Calculated properties

[transition-state theory on optB88-vdW//r2SCAN+rVV10] pristine (100) surface of TiN, reaction Ru(tmm)(CO)3 → Ru(tmm)(CO)2* + CO* (Ru(tmm)(CO)3 = tricarbonyl(trimethylenemethane)ruthenium) at a full inhibitor layer of butanoic acid (bound by nPrCOOH → C4H7O2* + ½ H2; 5.6 per nm²), at a gas pressure of 10 Pa, in a 1.78 nm² simulation cell (remark: not checked against measurements; from a constrained structure, not a true saddle; its electronic state is in doubt; the final products' energy is unknown; with estimated vibrations): log10 of the net rate per site in s⁻¹, ignoring competing reactions (150 °C) = -53.1, log10 of the net rate per site in s⁻¹, ignoring competing reactions (250 °C) = -43.4, log10 of the net rate per site in s⁻¹, ignoring competing reactions (350 °C) = -36.8
[r2SCAN+rVV10] hydroxylated monoclinic HfO2(-111) slab with a terminal OH density of 2.3 nm⁻² and a bridging OH density of 2.3 nm⁻², reaction HfCp(NMe2)3 → Hf(C5H5)(NMe2)2* + NMe2* (HfCp(NMe2)3 = (cyclopentadienyl)tris(dimethylamido)hafnium), surface cell area 1.31 nm² (remark: this method missed its lab check on barriers): activation barrier (from the adsorbed state) = 0.50 eV, transition-state energy (relative to the separated reactants) = -1.00 eV